Compound; System; Functional; Remark; log10(θ) at adsorption-desorption equilibrium for the intact molecule, 250 °C, reactions ignored
amorphous SiO2 with 4.1 OH per nm², carrying the product of O-H* + MoOCl4 → O-MoOCl3* + HCl; H2 adsorbed, A = 1.45 nm², P = 10 Pa; transition-state theory on r²SCAN+rVV10; "not checked against measurements; one patch of a glass that a learned potential made; the slab has a lower form"; -6.7
OH- and NH-terminated β-Si3N4(0001) (6.0 OH/nm², 6.0 NH/nm²); (cyclopentadienyl)tris(dimethylamido)hafnium adsorbed, A = 1.50 nm², P = 10 Pa; transition-state theory on HSE06-D3(BJ)//r²SCAN+rVV10; "not checked against measurements; the slab has a lower form"; -8.4